Calculated properties

formula, symmetry, system, method, result
Ni9Co2Pt, P4/mmm, pressurized to 4 GPa, DFT (r2SCAN), electronic density of states near the Fermi level (within about 0.4 eV) 1.071 states/eV per atom; spin polarization ratio near the Fermi energy -71.53 %; Hill shear modulus 104.1 GPa; aggregate Young's modulus Y (VRH) 272.3 GPa; elastic constant C11 324.9 GPa; elastic constant C12 177.4 GPa
HgO, P3221, "+2% uniaxial strain along [11-20], other dimensions held", DFT-LDA, calculated minimum vertical band gap 1.442 eV